hcp Ru (10$\bar{1}$1)[1$\bar{2}$10] symmetric tilt grain boundary containing Mg, one solute per 0.66 nm² of boundary area; r2SCAN (remark: only its sign was checked against measurements); ΔW$_{sep}$ per solute atom (Rice-Wang), as-cleaved solute site, negative for embrittlement: -1.21 eV; change in work of separation per unit area (solute left in its as-cleaved position): -0.29 J/m2
the gas-phase dissociation Mo(NtBu)Cl2 → MoCl2 + NtBu; ωB97M-V//ωB97X-D3(BJ) (remark: not checked against measurements); bond dissociation energy at 0 K: 4.78 eV
the gas-phase dissociation IrCl(OH) → Ir(OH) + Cl; r²SCAN-D4//ωB97X-D3(BJ) (remark: not checked against measurements); bond dissociation energy at 0 K: 4.20 eV
amorphous InGaZnO$_{4}$ with a low mass density of 5.24 g cm⁻³, O atom (bonded to 2 In, 1 Ga and 1 Zn; 2.60 Å from the defect) at an O vacancy holding two H (charge 0; as two H on metals; the missing O was bonded to 2 In and 2 Zn; nearest metals Zn at 2.1 Å, In at 2.2 Å, Zn at 2.6 Å, In at 3.2 Å and Ga at 3.4 Å); r2SCAN (remark: such values missed their lab check; a learned potential made the glass; includes a lasting rearrangement of the glass); C_Q(¹⁷O): -1.30 MHz; η (EFG): 0.48
pyridine adsorbed on Si(110), with one H on each top Si atom, adsorbed without dissociation, 0.80/nm²; ωB97M-V//r²SCAN+rVV10 (remark: not checked against measurements); adsorbate binding energy E$_{b}$ (more negative = stronger binding): -0.45 eV
the gas-phase reaction GaFCl2 → GaFCl + Cl; PBE0-D3(BJ); d$_{reactant}$(Ga-Cl), leaving ligand: 2.094 Å; total Wiberg-Mayer bond order to the leaving ligand: 1.02; k$_{rel}$ (relaxed force constant) of the bond undergoing dissociation: 280 N/m; q$_{Bader}$(LG), reactant (LG = leaving group): -0.53 e; electronic bond dissociation energy without fragment relaxation: 404 kJ/mol
4H-silicon carbide, $\mathrm{Mn_{Si}}$ defect, 4H polytype, charge -1, spin 2, on the quasi-cubic site of Si, about Cs symmetry, nucleus: Si with 4 C at 1.87 to 1.90 Å, 3.05 Å from the atom with the most spin; HSE06 (remark: the isotropic part lacks core polarization); ²⁹Si HFC A$_{xx}$ (principal value of smallest magnitude): -4.93 MHz; ²⁹Si hyperfine parameter A$_{2}$ (principal values ordered by magnitude): -5.19 MHz; ²⁹Si principal hyperfine coupling constant of largest magnitude: -7.43 MHz
NHN on Rh(111); RPBE//rev-vdW-DF2 (remark: the same calculation in rev-vdW-DF2 missed its lab check); formation energy referenced to gas-phase NH$_{3}$ and H$_{2}$: 2.27 eV
NiAl in Pm-3m, Ti on Ni's site at the antiphase boundary on (112), with a shift of 1/2[11-1]; r2SCAN; Bader charge of Ti at the site nearest the fault plane: 1.08 e; nearest-neighbour distance of Ti at the site closest to the fault plane: 2.456 Å; Bader charge of Ti far from the fault: 0.84 e; nearest-neighbor distance of Ti far from the fault: 2.585 Å; relaxation volume far from the fault: 9.5 Å^3
MoSi2 in I4/mmm, free-standing 0.56 nm diameter [100] nanowire, 6 atoms per repeat, as Mo2Si4; PBEsol + non-self-consistent spin-orbit coupling on rescaled r²SCAN geometries (remark: partly reconstructed from the ideal cut); electronic density of states at the Fermi energy, N(E$_{F}$): 0.315 states/(eV atom)
wurtzite GaN with La on 8.33% of the cation sites, (0001) film at -2% biaxial strain, one quasi-random Ga44La4N48 cell, single domain; r2SCAN (remark: the same calculation in r2SCAN+rVV10 missed its lab check); effective thin-film piezoelectric coefficient d$_{33}$,f (substrate-clamped, along the surface normal): 1.66 pm/V
the reaction Mo((CH3)3CN)2(N(CH3)2)2(NH)* + H* → Mo((CH3)3CN)2(N(CH3)2)(NH)* + HN(CH3)2* on Mo/N-terminated β-Mo2N(001); rev-vdW-DF2 (remark: this method missed its lab check); energy barrier measured from the isolated adsorbed reactants: 1.62 eV
AlN (aluminum nitride), $\mathrm{Zr_{Al}}$ defect, charge state +1; r2SCAN; smallest eigenvalue of the on-site force-constant matrix of Zr: 25.3 eV/Å²; intermediate principal value of the onsite force-constant tensor Φ$_{ii}$ of the zirconium atom: 32.3 eV/Å²; on-site IFC of Zr (stiffest axis): 32.3 eV/Å²
clean (10$\bar{1}$0) facet of wurtzite-structure ZnO, reaction Zn* + HCOOH(g) → Zn(HCOO)* + H* (on O) at a top Zn atom (originally bonded to 3 O), cell area 1.34 nm²; ωB97M-V//r²SCAN+rVV10 (remark: not checked against measurements); reaction energy of the ligand uptake step: -2.41 eV
N_O defect near the interface between amorphous Al$_{2}$O$_{3}$ and the amorphous InGaZnO$_{4}$ beneath it, 2.7 Å into the a-InGaZnO$_{4}$ from interface 2; HSE06 (remark: one site in one model; shallow levels aren't counted; includes a wider rearrangement of the stack); stable charge state at the a-InGaZnO$_{4}$ VBM: 3 e; q(E$_{F}$ = E$_{CBM}$), a-InGaZnO$_{4}$: -1 e
Pd$_{3}$Bi$_{2}$S$_{2}$ in I2$_{1}$3, no. 199, relaxed using the r2SCAN functional; HSE06 + Boltzmann transport with a constant relaxation time (remark: the same calculation in r2SCAN missed its lab check on Hall coefficients for a constant mean free path); ordinary R$_{H}$ at 295 K (low-field limit, negative if electron-like): 9.29 ×10⁻¹⁰ m³/C